Computed values

triclinic CaCoCrWSe6 (P1) | DFT-r2SCAN (remark: the magnetic order is undecided) | magnetization M 0.13 μ_B/atom